r2SCAN predicts that RuAlBi2O6 [R-3, No. 148] has a magnetic moment of 0.10 μB/atom.
PBE gives CuCo [C2/m, No. 12] a magnetic moment of 0.80 μB/atom.
PBE+D2 predicts that the (0001) surface of FeCo2 [P-3m1] (6.1 Å film) has a magnetic moment of 1.96 μB/atom.
PBE gives a (110)-oriented Co2HfSc surface [Fm-3m, No. 225] (slab thickness = 6.7 Å) a magnetic moment of 0.00 μB/atom.